{"formula": "ZrSeTe", "sg": "P3m1, #156", "case": "2D sheet, 1-layer", "xc": "PW91", "density of states within about 0.2 eV of the Fermi level [states/eV per atom]": 0.264}
{"formula": "HfTe2", "sg": "P-3m1, #164", "xc": "LDA (VWN)", "density of states within about 0.2 eV of the Fermi level [states/eV per atom]": 0.309, "mean Fermi velocity [10⁵ m/s]": 5.216}
{"formula": "(110)-oriented Fe2CoNi surface", "sg": "P4/mmm, #123", "case": "3.4-Å-thick slab", "xc": "LDA", "density of states within about 0.2 eV of the Fermi level [states/eV per atom]": 1.356, "spin polarisation near the Fermi level [%]": -55.51, "largest spin moment on one atom [μB]": 2.630}
{"formula": "AuGa", "sg": "Pnma, #62", "xc": "PBE+D4", "density of states within about 0.2 eV of the Fermi level [states/eV per atom]": 0.270}
{"formula": "δ′-Ti2N", "sg": "I41/amd", "case": "(110) surface, 5.8 Å film", "xc": "GGA-PBEsol", "density of states within about 0.2 eV of the Fermi level [states/eV per atom]": 0.991}
{"formula": "(110)-oriented B1 HfC surface", "case": "4.9-Å-thick slab", "xc": "GGA-PBEsol", "density of states within about 0.2 eV of the Fermi level [states/eV per atom]": 0.477}
{"formula": "(11-20)-oriented Sr2N surface", "sg": "R-3m, #166", "case": "9.5-Å-thick slab", "xc": "GGA-PBEsol", "density of states within about 0.2 eV of the Fermi level [states/eV per atom]": 0.398}
{"formula": "Pt2Si", "sg": "P-62m", "case": "(10-10) surface, 11.2 Å film", "xc": "vdW-DF2", "density of states within about 0.2 eV of the Fermi level [states/eV per atom]": 0.280}
{"formula": "(11-20)-oriented Zr2NC surface", "sg": "R-3m, #166", "case": "9.8-Å-thick slab", "xc": "PW91", "density of states within about 0.2 eV of the Fermi level [states/eV per atom]": 0.411}
{"formula": "HfSeTe", "sg": "P3m1, #156", "case": "2D sheet, layer count 2", "xc": "LDA+SOC", "density of states within about 0.2 eV of the Fermi level [states/eV per atom]": 0.249}
{"formula": "(010)-oriented TiNb2CN2 surface", "sg": "Imm2, #44", "case": "4.3-Å-thick slab", "xc": "optB88-vdW", "density of states within about 0.2 eV of the Fermi level [states/eV per atom]": 0.606}
{"formula": "(10-10)-oriented PdNiSi surface", "sg": "P-62m, #189", "case": "21.3-Å-thick slab", "xc": "r²SCAN", "density of states within about 0.2 eV of the Fermi level [states/eV per atom]": 0.269}